DFT results

Task: estimate the r2SCAN+rVV10 result for CdH$_{2}$O$_{2}$ [P-3m1].
Answer: a-axis lattice constant 3.511 Å, c 4.551 Å, ρ$_{calc}$ 5.006 g/cm³, mean nearest-neighbour (NN) spacing 1.238 Å and average interlayer distance d 4.551 Å
When it is measured, a = 3.47 Å (brucite) and the density is 4.79 g/cm³ (given as specific gravity).

Q: What does DFT (PBE) give for Al$_{3}$ScN$_{4}$ [Pmm2]?
A: The a-axis lattice constant is 3.190 Å, the b lattice parameter is 6.457 Å and the c is 4.500 Å.

Task: estimate the r2SCAN meta-GGA result for Pb4SSeTe2 [Pmm2].
Answer: a-axis lattice constant 4.440 Å, b lattice parameter 6.360 Å and c 8.930 Å

Q: What does DFT (PBE) give for an antimony substitutional on mercury (Sb$_\text{Hg}$) (site 2 of 3) in HgS [P6$_{3}$mc] (1 of 18 replaced)?
A: The a-axis lattice constant is 4.277 Å, the c is 20.76 Å, the ⟨d$_{NN}$⟩ (dopant site, 4-fold coordination) is 2.678 Å and the per-atom volume change ΔV/V$_{0}$ is 1.869 %.

Q: What does r2SCAN meta-GGA give for W substituting for Zr (site 2 of 2) in HfZr2TiN4 [P2/m] (1 in 8)?
A: The a-axis lattice constant is 5.444 Å, the b lattice parameter is 3.167 Å, the c is 5.517 Å, the ⟨d$_{NN}$⟩ (dopant site, 6-fold coordination) is 2.264 Å and the per-atom volume change ΔV/V$_{0}$ is -1.227 %.

Task: estimate the DFT (PBE) result for GeSi$_{3}$ [C2].
Answer: a-axis lattice constant 9.521 Å, b lattice parameter 6.748 Å, c 6.742 Å, ρ$_{calc}$ 3.394 g/cm³, mean nearest-neighbour (NN) spacing 2.370 Å and cell angle beta (conventional cell) 134.9 deg

Q: What does DFT (PBEsol) give for a rhenium substitutional on molybdenum (Re$_\text{Mo}$) in MoGeSi [I4mm] (1 of 9 replaced)?
A: The a-axis lattice constant is 3.242 Å, the c is 8.014 Å, the ⟨d$_{NN}$⟩ (dopant site, 10-fold coordination) is 2.656 Å and the per-atom volume change ΔV/V$_{0}$ is -0.188 %.

Task: estimate the PBE+D3(BJ) result for MoW$_{3}$S$_{5}$Se$_{3}$ [Cm].
Answer: a-axis lattice constant 25.43 Å, b lattice parameter 3.198 Å, c 5.531 Å and cell angle beta (conventional cell) 102.0 deg

Task: estimate the DFT (PBEsol) result for an antimony substitutional on silicon (Sb$_\text{Si}$) in sinoite (Si$_{2}$N$_{2}$O) (1 of 12 replaced).
Answer: a-axis lattice constant 9.089 Å, b lattice parameter 5.544 Å, c 4.912 Å, ⟨d$_{NN}$⟩ (dopant site, 4-fold coordination) 2.039 Å and per-atom volume change ΔV/V$_{0}$ 3.027 %

Q: What does DFT (PBEsol) give for a nitrogen substitutional on carbon (N$_\text{C}$) (site 4 of 4) in GeSi$_{3}$C$_{4}$ [P3m1] (1 of 16 replaced)?
A: The a-axis lattice constant is 3.113 Å, the c is 10.16 Å, the ⟨d$_{NN}$⟩ (dopant site, 4-fold coordination) is 1.931 Å and the per-atom volume change ΔV/V$_{0}$ is -0.449 %.

Task: estimate the DFT (PBEsol) result for a Ge atom occupying a Co lattice site in layered LiCoO2 [No. 166] (1 out of 7).
Answer: a-axis lattice constant 2.836 Å, c 13.91 Å, ⟨d$_{NN}$⟩ (dopant site, 6-fold coordination) 1.911 Å and per-atom volume change ΔV/V$_{0}$ 2.328 %

Task: estimate the r2SCAN meta-GGA result for rock-salt LiCl [Fm-3m].
Answer: a-axis lattice constant 5.113 Å, ρ$_{calc}$ 2.107 g/cm³, mean nearest-neighbour (NN) spacing 2.556 Å and Cl–neighbour distance averaged over the 6 closest atoms 2.556 Å
Measurements on it find a = 5.14 Å (rock-salt, 323 K, salt in PDMS foam, dry N2, partly dehydrated, in situ XRD) and a density of 2.07 g/cm³ (cubic, 298 K).

Q: What does DFT (PBEsol) give for Cs substituting for Ba in HgBa2CuO4 [P4/mmm] (1 in 8)?
A: The a-axis lattice constant is 3.841 Å, the c is 9.701 Å, the ⟨d$_{NN}$⟩ (dopant site, 8-fold coordination) is 3.010 Å and the per-atom volume change ΔV/V$_{0}$ is 0.070 %.

Q: What does r2SCAN meta-GGA give for antifluorite PbMg$_{2}$?
A: The a-axis lattice constant is 6.820 Å.
In experiments on PbMg2 (Fm-3m), a = 6.836 Å (antifluorite, 298 K).

Q: What does r2SCAN meta-GGA give for a sulfur substitutional on nitrogen (S$_\text{N}$) (site 2 of 3) in TiZr$_{4}$N$_{5}$ [R-3m] (6.67% S doping)?
A: The a-axis lattice constant is 3.235 Å, the c is 39.60 Å, the ⟨d$_{NN}$⟩ (dopant site, 6-fold coordination) is 2.508 Å and the per-atom volume change ΔV/V$_{0}$ is 3.296 %.

Task: estimate the r2SCAN meta-GGA result for rocksalt KI.
Answer: a-axis lattice constant 7.095 Å
Experiment gives it a = 7.05 Å (298 K).

Task: estimate the DFT (PBEsol) result for a nickel substitutional on copper (Ni$_\text{Cu}$) (next to 2 Co and 10 Cu) in Cu$_{4}$Co [C2/m] (4.17% Ni doping).
Answer: a-axis lattice constant 8.321 Å, b lattice parameter 2.470 Å, c 6.150 Å, ⟨d$_{NN}$⟩ (dopant site, 12-fold coordination) 2.497 Å and per-atom volume change ΔV/V$_{0}$ -0.342 %

Q: What does DFT (PBE) give for CuNi$_{2}$Co [P4mm]?
A: The a-axis lattice constant is 2.493 Å, the c is 7.170 Å, the ρ$_{calc}$ is 8.938 g/cm³, the mean nearest-neighbour (NN) spacing is 2.479 Å and the minimum interatomic distance is 2.465 Å.

Task: estimate the DFT (PBEsol) result for a sulfur substitutional on phosphorus (S$_\text{P}$) (site 2 of 2) in Sn$_{2}$Zn$_{2}$P$_{3}$As [C2] (-1% equibiaxial strain parallel to (010), a {100} plane of the underlying tetragonal lattice, S doping level 8.33%).
Answer: a-axis lattice constant 12.60 Å, b lattice parameter 5.769 Å, c 5.624 Å, ⟨d$_{NN}$⟩ (dopant site, 4-fold coordination) 2.508 Å and per-atom volume change ΔV/V$_{0}$ 0.665 %

Task: estimate the DFT (PBE) result for a cadmium substitutional on aluminum (Cd$_\text{Al}$) in zincblende AlAs [F-43m] (1 of 27 replaced).
Answer: a-axis lattice constant 5.747 Å, ⟨d$_{NN}$⟩ (dopant site, 4-fold coordination) 2.623 Å and per-atom volume change ΔV/V$_{0}$ 0.766 %

Task: estimate the r2SCAN meta-GGA result for In substituting for Si (site 1 of 7) in SnSi7 [P3m1] (1 in 28).
Answer: a-axis lattice constant 3.936 Å, c 13.17 Å, ⟨d$_{NN}$⟩ (dopant site, 4-fold coordination) 2.534 Å and per-atom volume change ΔV/V$_{0}$ 1.670 %

Task: estimate the DFT (PBE) result for RuGe [Pm-3m].
Answer: a-axis lattice constant 3.037 Å, ρ$_{calc}$ 10.30 g/cm³, mean nearest-neighbour (NN) spacing 2.630 Å and Ge–neighbour distance averaged over the 8 closest atoms 2.630 Å

Q: What does DFT (PBEsol) give for ZnSiO$_{3}$ [P-1]?
A: The a-axis lattice constant is 2.877 Å, the b lattice parameter is 5.426 Å and the c is 7.846 Å.

Task: estimate the DFT (PBEsol) result for a sheet of Mo2SeS3.
Answer: a-axis lattice constant 6.334 Å, b lattice parameter 10.97 Å and separation of the outermost nuclei along the surface normal 3.438 Å

Q: What does r2SCAN meta-GGA give for an indium substitutional on zinc (In$_\text{Zn}$) (site 2 of 2) in Zn$_{2}$CdMg$_{3}$O$_{6}$ [P3m1] (1 of 6 replaced)?
A: The a-axis lattice constant is 3.322 Å, the c is 16.11 Å, the ⟨d$_{NN}$⟩ (dopant site, 4-fold coordination) is 2.110 Å and the per-atom volume change ΔV/V$_{0}$ is 2.363 %.

Q: What does r2SCAN+D3(BJ) give for a phosphorus substitutional on selenium (P$_\text{Se}$) (site 1 of 6) in W$_{3}$NbS$_{2}$Se$_{6}$ [P3m1] (1 of 18 replaced)?
A: The a-axis lattice constant is 3.303 Å, the c is 25.46 Å, the ⟨d$_{NN}$⟩ (dopant site, 3-fold coordination) is 2.402 Å and the per-atom volume change ΔV/V$_{0}$ is -0.519 %.

Task: estimate the DFT (PBE) result for Zn$_{3}$MgO$_{4}$ [Pm-3m].
Answer: a-axis lattice constant 4.311 Å

Task: estimate the DFT (PBE) result for a tin substitutional on aluminum (Sn$_\text{Al}$) in zincblende AlP [F-43m] (1 of 27 replaced).
Answer: a-axis lattice constant 5.518 Å, ⟨d$_{NN}$⟩ (dopant site, 4-fold coordination) 2.539 Å and per-atom volume change ΔV/V$_{0}$ 0.655 %

Q: What does DFT (PBE) give for an oxygen substitutional on nitrogen (O$_\text{N}$) in zincblende ScN [F-43m] (1 of 16 replaced)?
A: The a-axis lattice constant is 4.893 Å, the ⟨d$_{NN}$⟩ (dopant site, 4-fold coordination) is 2.144 Å and the per-atom volume change ΔV/V$_{0}$ is -0.138 %.

Q: What does DFT (PBE) give for body-centered cubic Nb?
A: The a-axis lattice constant is 3.308 Å, the ρ$_{calc}$ is 8.525 g/cm³, the mean nearest-neighbour (NN) spacing is 2.865 Å and the minimum interatomic distance is 2.865 Å.
Experiment gives it a = 3.3 Å (bcc, 293 K) and a density of 8.57 g/cm³ (at STP).

Task: estimate the DFT (PBE) result for ZnCd$_{2}$MgS$_{2}$O$_{2}$ [Amm2].
Answer: a-axis lattice constant 3.811 Å, b lattice parameter 8.785 Å, c 9.359 Å, ρ$_{calc}$ 4.352 g/cm³, mean nearest-neighbour (NN) spacing 2.145 Å and minimum interatomic distance 1.978 Å

Task: estimate the PBE+D3(BJ) result for MoSSe [Pm].
Answer: a-axis lattice constant 5.555 Å, b lattice parameter 3.211 Å, c 12.43 Å, ρ$_{calc}$ 6.200 g/cm³, mean nearest-neighbour (NN) spacing 2.442 Å and cell angle beta (conventional cell) 90.00 deg